According to HSE06 hybrid DFT, B6NP4As (P3m1) (at 2.5 GPa) has a volume per atom of 10.8 A^3/atom. At the PET-OMat-S+D3(BJ) (machine-learned potential) level, ordered Sr0.5Ca0.5SO4 (R-3) shows a volume per atom of 13.0 A^3/atom. At the rev-vdW-DF2 level, AgGaP2SeS5 (P1) (remark: doubtful) shows a directional harmonic mean hole mass ⟨1/mh*⟩⁻¹ of 0.763 mₑ. According to r2SCAN meta-GGA, CrCaH6 (R-3) (remark: doubtful: two programs disagree under PBEsol) has a highest spin moment of any atom of 2.233 μ_B. At the GGA-PBEsol level, ordered V3Sn0.5Si0.5 (Pm-3) shows an incompressibility of 190 GPa. At the rSCAN level, NaB6C (Amm2) shows a theoretical direct band gap of 1.773 eV. At the r2SCAN+rVV10 level, Ag3NiRh2 (C2/m) shows an electronic DOS in a window of about ±0.2 eV centered on the Fermi energy of 0.913 states/eV per atom, a spin polarisation of the electronic states near the Fermi level of -53.48 % and a highest spin moment of any atom of 0.911 μ_B. According to evGW0@r2SCAN, GaSeBr7 (Pc) has a theoretical bandgap energy of 4.25 eV. At the HSE06 hybrid DFT level, Li8TiSnO8 (Amm2) shows a D_calc of 3.174 g/cm³, an average nearest-neighbour interatomic distance of 1.905 Å, a lattice parameter a of 6.231 Å, a unit-cell edge length b of 8.007 Å, a c-axis length of 7.340 Å and an avg. NN distance at the Ti site (4 neighbors) of 1.823 Å. At the r2SCAN+SOC level, Ca2Pt2In (C2/c) (+1.5% biaxial strain in the (100) plane, other dimensions held) shows an electronic DOS in a window of about ±0.2 eV centered on the Fermi energy of 0.347 states/eV per atom. According to PET-OMat-S (machine-learned potential), Nb3TiB4 (Pmm2) (remark: without LO-TO splitting) has a maximum zone-center phonon frequency (no LO-TO splitting) of 645 cm-1. At the rev-vdW-DF2 level, CuCN (P6mm) (on the lattice of AuCN) shows a directional harmonic mean hole mass ⟨1/mh*⟩⁻¹ of 2.648 mₑ and a median optical transition energy of 4.543 eV.